orthorhombic ThGa intermetallic (space group Pnma, No. 62) by r²SCAN => worst-axis resistivity scaling figure of merit ρ_0 × λ 37.8 ×10⁻¹⁶ Ω m², spin polarization of the current 21 %